Simulation summary

formula	symmetry	functional	volume [Å³/atom]
Ti<sub>3</sub>Nb<sub>2</sub>Sb	No. 165	DFT (r2SCAN)	18.0